DFT results

PBEsol+D3(BJ) run on willemite-II Si3N4 (space group I-43d), neutral N vacancy, 28-atom cell finished: net μ_spin per cell = 1 Bohr magnetons, max. atomic spin moment m_s = 0.201 Bohr magnetons